When Ge1 Se5 Sn4 [I4] is calculated with r2SCAN, the V/N is 26.6 Å^3/atom.

We ran r2SCAN on Al1 Au2 In1 S2 Se2 [C2] and found that its V/N is 24.9 Å^3/atom.

When Ti6Cd2Cu [Fmmm] (+1.5% uniaxial strain along [010]) is calculated with HSE06, the V/N is 17.4 Å^3/atom.

When Ga2 La1 Pd1 Zn1 [F222] is calculated with HISS+SOC, the V/N is 19.7 Å^3/atom.